r2SCAN ΔSCF on HSE06 geometries run on HfO2/SiO2 on Si0.5Ge0.5(001) strained to Si, mean line of the regular Hf atoms inside the amorphous HfO2 in a stack (remark: one small model of the interface; the alloy is an ordered stand-in) finished: offset of the Si0.5Ge0.5-VBM-referenced Hf 4f binding energy from the vacuum-referenced value for HfF4 vapor = -7.53 eV